Calculated properties

compound; symmetry; case; theory; result
Ta2WSiC4; P3m1; biaxially strained by -0.8% in the (0001) plane; DFT-PBEsol; "density of states within about 0.2 eV of the Fermi energy 0.486 states/eV per atom; E_strain 1.587 meV per atom; mean biaxial stress (tension positive) -2.649 GPa"
purple plague (AuAl2); -; -; DFT-r2SCAN; "density of states within about 0.2 eV of the Fermi energy 0.294 states/eV per atom; average electron speed at the Fermi level 11.25 10⁵ m/s"
TaMoSSe3; P3m1; -; DFT (LDA); density of states within about 0.2 eV of the Fermi energy 0.457 states/eV per atom
Zn2BC2; I4/mmm; -; MS-B86bl; density of states within about 0.2 eV of the Fermi energy 0.144 states/eV per atom
zinc nickel gold nitride (ZnNi2AuN); P4/mmm; -; DFT-HSE06; density of states within about 0.2 eV of the Fermi energy 0.325 states/eV per atom
Au3Zn2; I4/mmm; -; r2SCAN+SOC; density of states within about 0.2 eV of the Fermi energy 0.246 states/eV per atom
Pt3GeSi2; Cm; -; vdW-DF-cx; density of states within about 0.2 eV of the Fermi energy 0.388 states/eV per atom
BaPtCd3 intermetallic; I4mm; -; DFT-r2SCAN; density of states within about 0.2 eV of the Fermi energy 0.466 states/eV per atom
nickel germanide (NiGe); P213; constrained to the NiSi lattice; MS1; density of states within about 0.2 eV of the Fermi energy 0.328 states/eV per atom
TaPt3; Pm-3m; -; HSE12; "density of states within about 0.2 eV of the Fermi energy 0.863 states/eV per atom; average electron speed at the Fermi level 3.516 10⁵ m/s"
CaNi3Zn2 intermetallic; P6/mmm; -; DFT-HSE06; density of states within about 0.2 eV of the Fermi energy 0.341 states/eV per atom
In4N3Sb; P3m1; -; AM05; density of states within about 0.2 eV of the Fermi energy 0.192 states/eV per atom
TiMo3C2N2; I4/mmm; -; DFT-HSE06; density of states within about 0.2 eV of the Fermi energy 0.475 states/eV per atom
TaCu2 intermetallic; P63/mmc; -; DFT-PBEsol; "density of states within about 0.2 eV of the Fermi energy 0.688 states/eV per atom; elastic tensor component C11 249.6 GPa; elastic tensor component C12 254.6 GPa; elastic tensor component C13 89.82 GPa; elastic tensor component C33 400.2 GPa; elastic tensor component C44 44.82 GPa"
Ba2SrCaAu intermetallic; P4/mmm; -; vdW-DF-cx; density of states within about 0.2 eV of the Fermi energy 0.659 states/eV per atom
titanium gold boride (Ti2AuB2); Cmmm; -; DFT-PBEsol; "density of states within about 0.2 eV of the Fermi energy 0.386 states/eV per atom; shear modulus (VRH average) 140.2 GPa; Young's modulus E in the Hill approximation 343.9 GPa; Voigt-Reuss-Hill Poisson ratio ν_VRH 0.227; polycrystalline longitudinal sound velocity 6.617 km s⁻¹; S-wave velocity of the polycrystalline material 3.934 km s⁻¹"